Calculated properties

compound & symmetry & case & functional & remark & ionization potential [eV] & measured \\
\hline
AlB2P2As & P3m1 & (11-20) surface, 7.0 Å film & r2SCAN+D3(BJ) & - & 5.47 & - \\
(1 0 0) orthorhombic lead(II) chloride surface & - & film thickness 7.5 Å & optB86b-vdW & - & 5.81 & - \\
BeZn2S2Se & Imm2 & (010) surface, 11.1 Å film & DFT (PBEsol) & - & 5.82 & - \\
indium(III) antimonide (InSb) & - & thin (110)-oriented layer, ~12 Å thick, outermost Sb replaced by P & DFT (PBEsol) & - & 4.74 & - \\
lithium nitride hydride (Li$_4$NH) & I4$_1$/a & (0 0 1) slab, film thickness 9.8 Å & PBE+D4 & - & 2.36 & - \\
SnSSe & Imma & (110) surface, 5.3 Å film & DFT-LDA & - & 5.59 & - \\
ordered InSe$_{0.5}$S$_{0.5}$ & P3m1 & atomically thin sheet, 3-layer & HSE06@PBE & doubtful & 6.19 & - \\
HfSSe & C2/m & atomically thin sheet, 1 monolayer & HSE06@PBE & - & 6.27 & - \\
(0 1 0) Ga$_2$InP$_3$ surface & Imm2 & film thickness 11.8 Å & DFT (PBEsol) & - & 5.28 & - \\
WSSe & - & atomically thin sheet & BLYP & doubtful & 5.51 & - \\
(11$\bar{2}$0) AlGa$_3$P$_3$As surface & R3m & film thickness 9.7 Å & DFT (PBEsol) & - & 5.31 & - \\
MoW$_3$S$_6$Se$_2$ & Cm & atomically thin sheet, 1 monolayer & PBE+D3(BJ) & doubtful & 5.34 & - \\
(0 0 1) rutile magnesium fluoride surface & P4$_2$/mnm & film thickness 4.5 Å & DFT-LDA & - & 7.76 & - \\
Mo$_2$WS$_3$Se$_3$ & - & atomically thin sheet & DFT (PBE) & doubtful & 5.63 & - \\
(11$\bar{2}$0) In$_3$PAsSb surface & P3m1 & film thickness 4.4 Å & DFT (PBEsol) & - & 5.09 & - \\
MgO & Fm-3m & (001) surface, 8.4 Å film & WC & - & 5.23 & MgO (Fm-3m): ionisation energy = 6.7 eV (MIES) \\